Simulation summary

When the aqueous Al–Sb cleavage intermediate of AlCl2(H2O)-SbH2 (cluster model for AlSb) with HCl as the attacking reagent (3 further explicit waters, etchant at 1 mol/L, its parts already together, direct path with no adduct; at this point: with the bond whole and no new group other than water on the metal) is calculated with ωB97M-V/SMD//B3LYP-D4, the WBI of the Al–Sb bond to the leaving group is 0.34, the central Al atomic charge (IAO) is 1.12 e and the leaving Sb atom charge (IAO) is 0.48 e.